r²SCAN predicts that BaCrTeO6 [No. 5] has a hydrostatic pressure coefficient of the energy gap of -5.3 meV/GPa, a theoretical change in band gap per unit volumetric strain of 0.49 eV, a theoretical derivative of the smallest direct gap with respect to ln V of 0.40 eV, a slope of ln(magnetic moment) vs. ln(volume) of 0.26 and a bulk modulus under hydrostatic loading of 92.3 GPa.

r2SCAN+rVV10 gives C12H14CaN2O8 [C2/m] a theoretical minimum direct band gap of 3.27 eV.

r²SCAN predicts that EuCuSF [No. 129] has an average Bader volume per Eu atom of 17.8 Å3, an average Bader volume per Cu atom of 12.3 Å3, an average Bader volume per S atom of 22.6 Å3 and an average Bader volume per F atom of 12.7 Å3.

r²SCAN predicts that TiNb2B4 [No. 71] has an average Bader volume per Ti atom of 8.5 Å3, an average Bader volume per Nb atom of 12.9 Å3 and an average Bader volume per B atom of 9.3 Å3.

r2SCAN+rVV10 gives Fr2NaMnAs2 [No. 72] a shortest Mn–As bond length of 2.54 Å, a shortest Na–As bond length of 2.96 Å and a shortest Fr–As bond length of 3.68 Å.

r2SCAN+U predicts that Sr2Cr3O8 [P-1] has a hydrostatic pressure coefficient of the energy gap of -3.8 meV/GPa, a theoretical change in band gap per unit volumetric strain of 0.48 eV, a theoretical derivative of the smallest direct gap with respect to ln V of -0.15 eV, a slope of ln(magnetic moment) vs. ln(volume) of 0.45 and a bulk modulus under hydrostatic loading of 126 GPa.

r2SCAN+rVV10 predicts that TlCePdSe3 [No. 11] has a number of 4d electrons per palladium atom in filled states of 9.1, an occupied Pd 4d band centre relative to EF of -2.73 eV, a number of 4p electrons per selenium atom in filled states of 4.4 and an occupied Se 4p band centre relative to EF of -2.70 eV.

r2SCAN+U gives MnTi2(PO4)3 [No. 167] a G-modulus of 61.9 GPa, a modulus of elasticity of 162 GPa, a lateral contraction ratio ν of 0.31, a D_calc of 3.22 g/cm3, a bulk modulus under hydrostatic loading of 140 GPa and a universal anisotropy factor AU of 0.05.